Computed values

According to PBEsol + non-self-consistent spin-orbit coupling on rescaled r²SCAN geometries, a free-standing 2.28 nm thick (111) film of Mo [Im-3m] (25 atomic layers) has a Fermi-level DOS per atom of 0.687 states/(eV atom). At the PBEsol on rescaled r²SCAN geometries level, a free-standing 3.04 nm thick (110) film of Ta [Im-3m] (13 atomic layers) (remark: a lower magnetic state may have been missed) shows a Fermi-level DOS per atom of 1.22 states/(eV atom).